DFT results

Calculations on WRuP2 (Pmn2_1) with GGA-PBEsol yield a density of electronic states g(E) within roughly 0.2 eV on either side of the Fermi level of 0.597 states/eV per atom.
Calculations on Ti3VO8 (C2/m) with r²SCAN yield a net magnetization of 0.08 Bohr magnetons per atom.
Calculations on the (010) surface of marcasite-type FeP2 (Pnnm) (11.3 Å film) with GGA-PBE (remark: doubtful) yield a CBM depth below vacuum of 5.09 eV.
Experiment gives BN (hexagonal, P63/mmc) a band gap of 5.9 eV (monolayer, 298 K, approximate value). Calculations on a sheet of BN (Fmm2) (1 layer) with LDA (VWN) yield a calculated band-gap energy of 4.55 eV.